First-principles data

Cs$_3$Ta$_2$As$_4$O$_{12}$I (R$\bar{3}$, No. 148) / r2SCAN / enthalpy of formation: -2.02 eV/atom
Zr$_3$PbSnC$_2$ (001) surface (P2/m, No. 10) / r2SCAN / E$_{surf}$: 0.37 J/m^2
Hg$_2$Zn$_2$Se$_3$S (Pc, No. 7) / r²SCAN+rVV10 / cell volume per atom: 24.6 Å³/atom
half-Heusler ScPtSb (110) surface / HSE06, as a correction to r²SCAN / ionisation energy calculated with HSE06: 4.06 eV / EA (HSE06): 3.12 eV
NaCa$_{12}$Sn$_4$SbTe$_{18}$ (P4mm, No. 99) / r2SCAN / cell volume per atom: 32.6 Å³/atom
D8₈ Mn$_5$Si$_3$ / r2SCAN / G: 89 GPa / Young's modulus (Y): 222 GPa
Lu$_3$Bi(BO$_3$)$_4$ (2$\bar{1}$$\bar{1}$3) surface (R3, No. 146) / r2SCAN / E$_{surf}$: 1.05 J/m^2
BaGeF6 (R-3m) / evGW0 / calculated band gap: 11.71 eV
aluminum arsenate (P$\bar{1}$, No. 2) / r2SCAN / G: 68 GPa / Young's modulus (Y): 172 GPa
Ba$_6$Ca$_2$HgSe$_3$O$_{18}$ (Immm, No. 71) / HSE06 / enthalpy of formation: -1.97 eV/atom
Ag$_8$Mg$_{16}$Ga$_7$SnPS$_{31}$ (010) surface (Cm, No. 8) / r2SCAN / E$_{surf}$: 0.58 J/m^2
CsSc$_4$SnO$_2$Te$_2$ (001) surface (Amm2, No. 38) / r2SCAN / E$_{surf}$: 0.15 J/m^2